With r²SCAN + T-matrix and Boltzmann transport, we obtain for a B_Ga center in zinc-blende gallium(III) arsenide [F-43m] (defect conc. 1E20/cm³, charge 0) (remark: this method missed its lab check) a mean phonon-defect scattering rate from the mass change alone (0.5 THz) of 0.0076 ns⁻¹, a mean phonon-defect scattering rate from the mass change alone (1 THz) of 0.13 ns⁻¹, a mean phonon-defect scattering rate from the mass change alone (1.5 THz) of 0.82 ns⁻¹, a mean phonon-defect scattering rate from the mass change alone (2 THz) of 4.5 ns⁻¹, a mean phonon-defect scattering rate from the mass change alone (3 THz) of 36 ns⁻¹ and a mean phonon-defect scattering rate from the mass change alone (4 THz) of 11 ns⁻¹. With rev-vdW-DF2, we obtain for Si2Cl6 adsorbed on Si-terminated hexagonal MoSi2(10-11) a zero-point energy change on adsorption of 0.02 eV, a net Bader charge on the adsorbate of -0.07 e, a work function change on adsorption (one adsorbate per 1.07 nm²) of -0.12 eV and a highest harmonic wavenumber of the adsorbate of 588 cm-1.